Computed values

PBEsol predicts that SrCa$_2$Te$_3$ (strontium calcium telluride) (P-3m1) has a k (193 nm) of 2.417.
r2SCAN gives AuP3O8 (C2/m) (remark: doubtful: two programs disagree under PBEsol) a k (193 nm) of 0.196.
SOGGA11 predicts that CaMgGe (calcium magnesium germanide) (P-62m) has a k (193 nm) of 1.718.
PBEsol predicts that NaScW$_2$O$_8$ (sodium scandium tungsten oxide) (P-3m1) (remark: doubtful: two programs disagree under PBEsol) has a k (193 nm) of 1.019.